Within DFT (r2SCAN), LaSeS in P21/c is found to have an electronic permittivity by r2SCAN of 10.99. MgHf3N4 in R-3m was studied in DFT (r2SCAN), where its shear modulus equals 158 GPa and its Young's modulus equals 387 GPa.